ωB97X-D3(BJ) predicts that gaseous NBr⁻ (quartet, in loosely held pieces, anion of: nitrogen monobromide) has a Hirshfeld charge of the nitrogen atom of -0.15 e, a Hirshfeld charge of the bromine atom of -0.85 e, an integrated spin density on the N atom (Hirshfeld partitioning) of 2.86 and an integrated spin density on the Br atom (Hirshfeld partitioning) of 0.14.